Calculated properties

## TiAl (P4/mmm), Cl bound to the Al vacancy, Cl next to 4 Ti and 4 Al
r2SCAN results
remark: run without spin, though r2SCAN would give the crystal moments
shortest Cl-Ti distance: 2.44 Å
shortest Cl-Al distance: 3.01 Å
distance of Cl from the nearest ideal Al site (a vacated one): 0.78 Å